La<sub>3</sub>YSe<sub>8</sub> (space group Cm, #8)
functional: DFT (PBEsol)
K<sub>0</sub>: 61 GPa

NiSi (space group Pmmn, #59)
functional: rev-vdW-DF2
average DOS within approximately ±0.2 eV of the Fermi level: 0.287 states/eV per atom
mean Fermi speed: 5.786 10⁵ m/s